{"formula": "wurtzite BeO", "case": "Na-for-Be substitution (Na(Be))", "xc": "r2SCAN with HSE06 band edges + a polaron self-interaction correction", "remark": "such peaks were too low in GaN; this method missed its lab check on levels", "free-to-bound emission peak (radiative electron capture, initial q = 0) [eV]": 5.99}
{"formula": "zircon-type HfSiO4", "case": "Ba-for-Si substitution (Ba(Si))", "xc": "r2SCAN with HSE06 band edges + a polaron self-interaction correction", "remark": "a charge may not be stable; such peaks were too low in GaN", "free-to-bound emission peak (radiative electron capture, initial q = -1) [eV]": 2.76}
{"formula": "Pb2ZrTiO6", "sg": "R3m", "case": "Fe-for-Ti substitution (Fe(Ti))", "xc": "r2SCAN with HSE06 band edges", "remark": "such peaks were too low in GaN; this method missed its lab check on levels", "free-to-bound emission peak (radiative electron capture, initial q = +1) [eV]": 1.86}
{"formula": "LiNbO3-type LiTaO3", "case": "Ag-for-Li substitution (Ag(Li))", "xc": "r2SCAN with HSE06 band edges", "remark": "a charge may not be stable; such peaks were too low in GaN", "free-to-bound emission peak (radiative electron capture, initial q = +1) [eV]": 2.29}
{"formula": "tetragonal BaTiO3", "sg": "P4mm", "case": "Pt-for-Ba substitution (Pt(Ba))", "xc": "r2SCAN with HSE06 band edges", "remark": "the perfect host is probably unstable at 0 K; such peaks were too low in GaN", "free-to-bound emission peak (radiative electron capture, initial q = +1) [eV]": 0.92}
{"formula": "CaF2", "sg": "Fm-3m", "case": "Co at an interstitial site (Co(i))", "xc": "r2SCAN with HSE06 band edges", "remark": "a lower state may be missing; an unsure finite-size correction; such peaks were too low in GaN", "Eem (radiative h⁺ capture, initial charge +1) [eV]": 3.23}
{"formula": "Ga3AlP4", "sg": "P-43m", "case": "interstitial Ni, an ordered alloy", "xc": "r2SCAN with HSE06 band edges", "remark": "a lower state may be missing; such peaks were too low in GaN", "free-to-bound emission peak (radiative electron capture, initial q = +1) [eV]": 1.57}
{"formula": "rutile MgF2", "case": "Ru at an interstitial site (Ru(i))", "xc": "r2SCAN with HSE06 band edges", "remark": "a lower state may be missing; an unsure finite-size correction; such peaks were too low in GaN", "Eem (radiative h⁺ capture, initial charge +1) [eV]": 2.57}
{"formula": "zinc-blende GaP", "sg": "F-43m", "case": "Sr on Ga's site", "xc": "r2SCAN with HSE06 band edges", "remark": "such peaks were too low in GaN; this method missed its lab check on levels", "free-to-bound emission peak (radiative electron capture, initial q = 0) [eV]": 1.13}
{"formula": "2H-MoSe2", "case": "Ag-for-Mo substitution (Ag(Mo))", "xc": "r2SCAN+rVV10 with HSE06 band edges", "remark": "a charge may not be stable; such peaks were too low in GaN", "Eem (radiative h⁺ capture, initial charge -2) [eV]": 1.00}
{"formula": "monoclinic As2Se3", "case": "vanadium-for-As substitution, on the 4e site with 3 Se neighbours at a mean 2.42 Å", "xc": "r2SCAN+rVV10 with HSE06 band edges", "remark": "such peaks were too low in GaN; this method missed its lab check on levels", "Eem (radiative h⁺ capture, initial charge -1) [eV]": 1.12}
{"formula": "trigonal LiNbO3", "case": "Ag-for-Li substitution (Ag(Li))", "xc": "r2SCAN with HSE06 band edges", "remark": "a charge may not be stable; such peaks were too low in GaN", "free-to-bound emission peak (radiative electron capture, initial q = +1) [eV]": 1.94}
{"formula": "stibnite Sb2S3", "case": "F-for-S substitution (F(S)), on the 4c site with 3 Sb neighbours at a mean 2.75 Å", "xc": "r2SCAN+rVV10 with HSE06 band edges", "remark": "such peaks were too low in GaN; this method missed its lab check on levels", "Eem (radiative h⁺ capture, initial charge -1) [eV]": 0.55}
{"formula": "YAl3N4", "sg": "Cm", "case": "Rh-for-Al substitution (Rh(Al)), an ordered alloy, on the 2a site with 4 N neighbours at a mean 1.95 Å", "xc": "r2SCAN with HSE06 band edges", "remark": "such peaks were too low in GaN", "free-to-bound emission peak (radiative electron capture, initial q = +1) [eV]": 1.61}
{"formula": "ordered In0.25Al0.75P", "sg": "P-43m", "case": "Sr-for-In substitution (Sr(In)), an ordered alloy", "xc": "r2SCAN with HSE06 band edges + a polaron self-interaction correction", "remark": "such peaks were too low in GaN; this method missed its lab check on levels", "free-to-bound emission peak (radiative electron capture, initial q = 0) [eV]": 1.36}
{"formula": "MgZnSe2", "sg": "P-4m2", "case": "interstitial Ti, an ordered alloy", "xc": "r2SCAN+rVV10 with HSE06 band edges", "remark": "a lower state may be missing; such peaks were too low in GaN", "Eem (radiative h⁺ capture, initial charge +1) [eV]": 1.29}
{"formula": "ZrSiO4", "sg": "I41/amd", "case": "interstitial C", "xc": "r2SCAN with HSE06 band edges", "remark": "a lower state may be missing; such peaks were too low in GaN", "free-to-bound emission peak (radiative electron capture, initial q = +2) [eV]": 2.04}
{"formula": "Al7BN8", "sg": "Cm", "case": "Pd-for-Al substitution (Pd(Al)), an ordered alloy, on the 4b site with 4 N neighbours at a mean 1.90 Å", "xc": "r2SCAN with HSE06 band edges", "remark": "such peaks were too low in GaN", "free-to-bound emission peak (radiative electron capture, initial q = 0) [eV]": 1.91}
{"formula": "ordered ZnSe0.25S0.75", "sg": "P-43m", "case": "Ce-for-Zn substitution (Ce(Zn)), an ordered alloy", "xc": "r2SCAN with HSE06 band edges", "remark": "such peaks were too low in GaN; not checked against measurements", "Eem (radiative h⁺ capture, initial charge 0) [eV]": 2.42}
{"formula": "ScAl7N8", "sg": "Cm", "case": "K on Al's site, an ordered alloy, on the 2a site with 4 N neighbours at a mean 1.91 Å", "xc": "r2SCAN with HSE06 band edges + a polaron self-interaction correction", "remark": "a lower state may be missing; such peaks were too low in GaN", "free-to-bound emission peak (radiative electron capture, initial q = -1) [eV]": 2.12}
{"formula": "ceria (CeO2)", "sg": "Fm-3m", "case": "interstitial Pt", "xc": "r2SCAN with HSE06 band edges", "remark": "a lower state may be missing; an unsure finite-size correction; such peaks were too low in GaN", "Eem (radiative h⁺ capture, initial charge +3) [eV]": 0.64}